Simulation summary

| formula | symmetry | functional | result |
|---|---|---|---|
| LiWN2(0001) | P6_3/mmc, #194 | DFT-r2SCAN | WF 3.03 eV |
| AgHg3Ti3NbO12 | R-3, #148 | DFT-r2SCAN | net magnetization 0.00 μB per atom |